Simulation summary

Within r2SCAN meta-GGA, the (110) face of CaAu2Si (Cmcm, #63) is found to have a surface energy per unit area of 0.89 J/m2.
The Zn_Al defect in ordered AlSb0.125As0.875 (F-43m, #216) was studied in the study of a defect (r2SCAN, against HSE06's band edges, with one trapped carrier's self-interaction removed), where its defect formation energy (DFE) with E_F at the center of the band gap, under defect-favoring growth conditions equals 0.48 eV and its defect formation energy at mid-gap on the lowest-energy site under the most favorable growth conditions equals 0.39 eV.
Cs12KAu4 (Im-3, #204) was studied in r2SCAN meta-GGA, where its magnetic moment equals 0.00 μB/atom.
Within r2SCAN meta-GGA, La3Ni2Cu3 (Cmcm, #63) is found to have a cell volume per atom of 21.2 A^3/atom.